DFT results

Within r2SCAN, Ba2Li6In (No. 164) (-1.5% [0001] uniaxial strain) is found to have a lattice constant a of 6.497 Å, a lattice constant c of 7.204 Å, a density of 2.718 g/cm³ and a longest distance from Li to its first shell of neighbours of 3.884 Å.